{"formula": "KI2O5F", "sg": "Pc", "xc": "r2SCAN+rVV10", "largest coupling of a longitudinal thickness vibration [%]": 24.9, "largest longitudinal piezoelectric strain coefficient [pC/N]": 43.7, "largest longitudinal piezoelectric stress coefficient [C/m²]": 1.67, "largest transverse coefficient e31,f of a clamped film [C/m²]": 0.67, "largest longitudinal piezoelectric voltage coefficient [mV m/N]": 244.0, "largest harvesting figure e31,f²/ε [GPa]": 3.3}
{"formula": "CoZnO2", "sg": "R-3m", "xc": "r2SCAN+U", "formation energy [eV per atom]": -1.4}